With r²SCAN+rVV10, we obtain for a surface Hf atom (bonded to 6 O, and to C of the adsorbate; 0.9 Å below the adsorbate-free surface's top heavy atom) beside intact adsorbed AlMe2Cl on HfO2(-111) (monoclinic, clean surface) (coverage 0.76 per nm²) a distance from Hf to its nearest bonded O neighbour of 2.03 Å, a max. Hf-O bond distance of 2.26 Å and a d(Hf–C_ads) of 2.81 Å.